First-principles data

transition-state theory on r²SCAN+rVV10 predicts that ZrCl4 adsorbed on a full inhibitor layer of butanethiol (bound by BuSH + OH* → C4H9S* + H2O; 3.3 per nm²) on amorphous HfO2 film surface with an areal OH density of 6.7/nm² (1.19 nm² cell, gas at 10 Pa) (remark: not checked against measurements; one patch of a glass that a learned potential made; with estimated vibrations) has a log10 of the equilibrium fractional coverage by the intact molecule at 250 °C, ignoring reactions of -0.2. transition-state theory on r²SCAN+rVV10 predicts that bis(acetylacetonato)dioxomolybdenum adsorbed on a full inhibitor layer of (dimethylamino)trimethylsilane (bound by SiMe3(NMe2) + H* → SiC3H9* + C2H7N; 2.7 per nm²) on amorphous Al2O3 with 7.2 OH per nm² (1.11 nm² cell, gas at 10 Pa) (remark: not checked against measurements; one patch of a glass that a learned potential made; the slab has a lower form; with estimated vibrations) has a log10 of the equilibrium fractional coverage by the intact molecule at 250 °C, ignoring reactions of -6.9. transition-state theory on optB88-vdW//r²SCAN+rVV10 predicts that bis(ethylcyclopentadienyl)ruthenium adsorbed on a full inhibitor layer of benzenethiol (bound by PhSH → C6H5S* + ½ H2; 1.9 per nm²), less one molecule per cell, on bare Ru(0001) (1.57 nm² cell, gas at 10 Pa) (remark: not checked against measurements; the inhibitors move aside, over an unknown barrier; with estimated vibrations) has a log10 of the equilibrium fractional coverage by the intact molecule at 250 °C, ignoring reactions of 0.0. transition-state theory on r²SCAN+rVV10 gives tetrakis(dimethylamido)zirconium adsorbed on a full inhibitor layer of aniline (bound by aniline → C6H6N* + ½ H2; 2.7 per nm²) on bare W(110) surface (1.48 nm² cell, gas at 10 Pa) (remark: not checked against measurements; with estimated vibrations) a log10 of the equilibrium fractional coverage by the intact molecule at 250 °C, ignoring reactions of -6.2. transition-state theory on r²SCAN+rVV10 gives bis(ethylcyclopentadienyl)ruthenium adsorbed on a full inhibitor layer of 1,2-ethanedithiol (bound by ethanedithiol → C2H5S2* + ½ H2; 3.4 per nm²) on pristine TiN(100) (1.78 nm² cell, gas at 10 Pa) (remark: not checked against measurements; the reference layer relaxed to a lower form; with estimated vibrations) a log10 of the equilibrium fractional coverage by the intact molecule at 250 °C, ignoring reactions of -6.8. transition-state theory on rev-vdW-DF2//r²SCAN+rVV10 gives H2 adsorbed on Si(100)-(2×1), with one H on each dimer atom, carrying the product of Mo(C6H6)2 → Mo(C6H6)* + C6H6 (1.18 nm² cell, gas at 10 Pa) (remark: not checked against measurements; a bond of the adsorbed molecule is much longer than in the gas; the precursor's own reaction is doubtful) a log10 of the equilibrium fractional coverage by the intact molecule at 250 °C, ignoring reactions of -4.5. transition-state theory on HSE06-D3(BJ)//r²SCAN+rVV10 predicts that bis(hexafluoroacetylacetonato)copper adsorbed on a full inhibitor layer of (dimethylamino)trimethylsilane (bound by SiMe3(NMe2) + H* → SiC3H9* + C2H7N; 2.8 per nm²), less one molecule per cell, on amorphous SiO2 film surface with an areal OH density of 4.1/nm² (1.45 nm² cell, gas at 10 Pa) (remark: not checked against measurements; one patch of a glass that a learned potential made; the slab has a lower form; with estimated vibrations) has a log10 of the equilibrium fractional coverage by the intact molecule at 250 °C, ignoring reactions of -7.0. transition-state theory on r²SCAN+rVV10 gives tricarbonyl(trimethylenemethane)ruthenium adsorbed on a full inhibitor layer of butyl(dimethylamino)dimethylsilane (bound by SiMe2(nBu)(NMe2) → SiC8H20N* + ½ H2; 1.3 per nm²) on bare Cu(111) (1.48 nm² cell, gas at 10 Pa) (remark: not checked against measurements; with estimated vibrations) a log10 of the equilibrium fractional coverage by the intact molecule at 250 °C, ignoring reactions of -7.5. transition-state theory on ωB97M-V//r²SCAN+rVV10 predicts that H2 adsorbed on O-Ru(C5H5)(CO)2*-bearing amorphous Ta2O5 (4.7 OH per nm²) from O-H* + Ru(C5H5)(C2H5)(CO)2 → O-Ru(C5H5)(CO)2* + C2H6 (1.27 nm² cell, gas at 10 Pa) (remark: not checked against measurements; one patch of a glass that a learned potential made; the slab has a lower form) has a log10 of the equilibrium fractional coverage by the intact molecule at 250 °C, ignoring reactions of -7.8. transition-state theory on rev-vdW-DF2//r²SCAN+rVV10 gives MoO2Cl2 adsorbed on a full inhibitor layer of (dimethylamino)trimethylsilane (bound by SiMe3(NMe2) → SiC3H9* + C2H6N*; 1.1 per nm²) on Mo(110)-(2×1)-O (0.5 ML, threefold hollow sites) (1.82 nm² cell, gas at 10 Pa) (remark: not checked against measurements; the inhibitors move aside, over an unknown barrier; with estimated vibrations) a log10 of the equilibrium fractional coverage by the intact molecule at 400 °C, ignoring reactions of 0.0. transition-state theory on rev-vdW-DF2//r²SCAN+rVV10 gives tricarbonyl(1,3-cyclohexadiene)ruthenium adsorbed on disordered RuO2 adlayer on Ru(0001) with surface OH coverage of 3.8 per nm² (model of native RuOx on Ru) (1.57 nm² cell, gas at 10 Pa) (remark: not checked against measurements; a lower, reacted state exists; its electronic state is in doubt; one patch of a glass that a learned potential made) a log10 of the equilibrium fractional coverage by the intact molecule at 250 °C, ignoring reactions of -7.1. transition-state theory on optB88-vdW//r²SCAN+rVV10 predicts that bis(ethylcyclopentadienyl)ruthenium adsorbed on a full inhibitor layer of (dimethylamino)trimethylsilane (bound by SiMe3(NMe2) + H* → SiC3H9* + C2H7N; 2.8 per nm²) on OH-terminated wz-CoO(0001), 5.7 bridge-bonded OH per nm², a model for cobalt's native oxide (1.40 nm² cell, gas at 10 Pa) (remark: not checked against measurements; this method nearly closes the oxide's gap; with estimated vibrations) has a log10 of the equilibrium fractional coverage by the intact molecule at 250 °C, ignoring reactions of -7.4.